DFT results

Within DFT-r2SCAN, Gd6Ga2CO in Fm-3m, No. 225 is found to have a density of states within about 0.4 eV of the Fermi level of 0.321 states/eV per atom, a spin polarisation near the Fermi level of 28.43 %, a shear modulus (Hill average) of 55.93 GPa, a Young's modulus (Hill average) of 136.5 GPa, a highest zone-centre vibration of the computed cell of 434.4 cm⁻¹ and a largest spin moment on one atom of 7.084 μB.
Within MN15-L, Zr4AuIn in P2/m, No. 10 is found to have a density of states within about 0.4 eV of the Fermi level of 0.908 states/eV per atom.
TiW3S6Te2 in P3m1 was studied in HSE06+D3(BJ), where its density of states within about 0.4 eV of the Fermi level equals 0.114 states/eV per atom.
B6C in R-3m, No. 166 was studied in DFT-r2SCAN, where its density of states within about 0.4 eV of the Fermi level equals 0.137 states/eV per atom.
Within optB88-vdW, AlGa2PSb2 in Cm is found to have a density of states within about 0.4 eV of the Fermi level of 0.064 states/eV per atom.
Mo2WRu3Ni6 in C2/m, No. 12 (-3.6% (001) biaxial strain) was studied in DFT-PBEsol, where its density of states within about 0.4 eV of the Fermi level equals 0.852 states/eV per atom, its energy relative to the unstrained cell equals 63.59 meV/atom and its mean in-plane stress, positive in tension equals -24.57 GPa.
Zr8ZnCdGa2 in P422, No. 89 was studied in OFR2, where its density of states within about 0.4 eV of the Fermi level equals 1.130 states/eV per atom.
Zr2In in P63/mmc, No. 194 was studied in DFT-HSE06, where its density of states within about 0.4 eV of the Fermi level equals 0.774 states/eV per atom, its shear modulus (Hill average) equals 52.52 GPa, its Young's modulus (Hill average) equals 135.2 GPa, its elastic constant C11 equals 180.3 GPa, its elastic constant C12 equals 100.1 GPa and its elastic constant C13 equals 45.29 GPa.
Within r²SCAN+rVV10, Ru2Pd4NiPtGe4 in I-42m, No. 121 is found to have a density of states within about 0.4 eV of the Fermi level of 0.695 states/eV per atom.
Ge5S2Se6Te2 in P3m1 was studied in rVV10, where its density of states within about 0.4 eV of the Fermi level equals 0.472 states/eV per atom.
Mg2CoPtSb2 in P-4m2, No. 115 was studied in HISS, where its density of states within about 0.4 eV of the Fermi level equals 0.408 states/eV per atom.
TiV3O6 in R3, No. 146 was studied in TASK, where its density of states within about 0.4 eV of the Fermi level equals 0.462 states/eV per atom, its spin polarisation near the Fermi level equals 99.98 % and its largest spin moment on one atom equals 2.269 μB.
Sc3HfZr2P6 in C2/m was studied in DFT-PBEsol, where its density of states within about 0.4 eV of the Fermi level equals 0.353 states/eV per atom, its shear modulus (Hill average) equals 76.83 GPa, its Young's modulus (Hill average) equals 191.3 GPa, its highest zone-centre vibration of the computed cell equals 356.6 cm⁻¹, its energy of mixing from ScHfP2 and ScZrP2 in the R-3m structure equals -0.25 meV/atom and its Poisson's ratio (Hill average) equals 0.245.
AlB2P3 in P3m1, No. 156 (under 2.5 GPa) was studied in DFT (LDA), where its density of states within about 0.4 eV of the Fermi level equals 0.130 states/eV per atom.
CaLaIrRuSn2 in Pmm2, No. 25 was studied in DFT-r2SCAN, where its density of states within about 0.4 eV of the Fermi level equals 0.543 states/eV per atom, its highest zone-centre vibration of the computed cell equals 207.4 cm⁻¹ and its energy of mixing from CaLaRu2Sn2 and CaLaIr2Sn2 in the P4mm structure equals -11.87 meV/atom.
Within DFT-r2SCAN, HfV2Al2In2 in Imm2, No. 44 is found to have a density of states within about 0.4 eV of the Fermi level of 0.543 states/eV per atom, a highest zone-centre vibration of the computed cell of 363.4 cm⁻¹ and an energy of mixing from HfV2In4 and HfV2Al4 in the I4/mmm structure of 37.34 meV/atom.
Within r²SCAN+rVV10, LaIr2B2N in Fmmm is found to have a density of states within about 0.4 eV of the Fermi level of 0.174 states/eV per atom.
Within DFT-r2SCAN, FeNi5 in P2/m, No. 10 is found to have a density of states within about 0.4 eV of the Fermi level of 0.758 states/eV per atom, a spin polarisation near the Fermi level of -64.58 % and a largest spin moment on one atom of 3.164 μB.
Within HSE12, NiPt2Au9 in C2/m, No. 12 (remark: doubtful: the cells may be in different spin or electronic states, so their differences needn't come from the stated change) is found to have a density of states within about 0.4 eV of the Fermi level of 0.295 states/eV per atom.
Within DFT-PBEsol, Zr6RuAlC4 in P-6m2, No. 187 is found to have a density of states within about 0.4 eV of the Fermi level of 0.371 states/eV per atom, a shear modulus (Hill average) of 107.7 GPa, a Young's modulus (Hill average) of 267.5 GPa, an elastic constant C11 of 341.2 GPa, an elastic constant C12 of 90.17 GPa and an elastic constant C13 of 95.13 GPa.
MoIr2Zn in Cmmm, No. 65 was studied in LDA (VWN), where its density of states within about 0.4 eV of the Fermi level equals 0.540 states/eV per atom.
Within HISS, NiRhCu8 in P2/m, No. 10 is found to have a density of states within about 0.4 eV of the Fermi level of 0.276 states/eV per atom.
Within DFT (LDA), Nb3Ir in Pm-3n is found to have a density of states within about 0.4 eV of the Fermi level of 0.769 states/eV per atom.
Within DFT-PBEsol, Ti4SiGe3 in Cm is found to have a density of states within about 0.4 eV of the Fermi level of 0.500 states/eV per atom, a shear modulus (Hill average) of 80.12 GPa, a Young's modulus (Hill average) of 202.4 GPa, a highest zone-centre vibration of the computed cell of 392.7 cm⁻¹, an energy of mixing from TiSi and TiGe in the Cmcm structure of 7.378 meV/atom and a Poisson's ratio (Hill average) of 0.263.
Zr5NbC2N4 in Amm2, No. 38 was studied in optB86b-vdW, where its density of states within about 0.4 eV of the Fermi level equals 0.536 states/eV per atom.
Within DFT-PBEsol, Ag4SiGeSeS5 in Cm is found to have a density of states within about 0.4 eV of the Fermi level of 0.111 states/eV per atom, a highest zone-centre vibration of the computed cell of 540.4 cm⁻¹ and an energy of mixing from Ag4SiGeSe6 and Ag4SiGeS6 in the Cm structure of -5.180 meV/atom.
Within DFT (LDA), Y4ZrNbZn6 in C2/m, No. 12 is found to have a density of states within about 0.4 eV of the Fermi level of 0.896 states/eV per atom.
ordered TiS1.25Se0.75 in Pm, No. 6 was studied in optB88-vdW, where its density of states within about 0.4 eV of the Fermi level equals 0.307 states/eV per atom.
Within DFT-PBEsol, MgTi2O4 spinel in Fd-3m, No. 227 (under biaxial strain of +3% in the (110) plane, other dimensions fixed) is found to have a density of states within about 0.4 eV of the Fermi level of 0.639 states/eV per atom, an energy relative to the unstrained cell of 23.26 meV/atom and a mean in-plane stress, positive in tension of 10.90 GPa.
HfV2C2 in Immm, No. 71 was studied in HISS+SOC, where its density of states within about 0.4 eV of the Fermi level equals 0.250 states/eV per atom.
Within rVV10, PdAgC4N4 in Cmcm, No. 63 is found to have a density of states within about 0.4 eV of the Fermi level of 0.282 states/eV per atom.
Within DFT-HSE06, Pd3Cu2Ag in P-3m1 is found to have a density of states within about 0.4 eV of the Fermi level of 0.333 states/eV per atom, a shear modulus (Hill average) of 39.67 GPa, a Young's modulus (Hill average) of 108.6 GPa, a highest zone-centre vibration of the computed cell of 220.8 cm⁻¹, an energy of mixing from PdCu and PdAg in the Pm-3m structure of 32.99 meV/atom and a Poisson's ratio (Hill average) of 0.369.